{"formula": "Cu5Ag4O10", "sg": "P-1, No. 2", "case": "double counting: following, bands: r2scan, kelvin: 600", "xc": "r²SCAN+DMFT at 600 K", "magnetic ions' share of the states at the poorer edge of the gap by DMFT, taken as 0 if there is no gap or a wide band sets it [%]": 0.00}